First-principles data

Formula  Symmetry  Theory  Density [g/cm3]  Energy above the lowest-energy combination of other phases [meV/atom]  Cohesive energy of the solid [eV per atom]  Density of states at the Fermi level [per eV per atom]
rhombohedral InMg4Te30O65  R-3  r2SCAN  5.80  20  3.86  0.13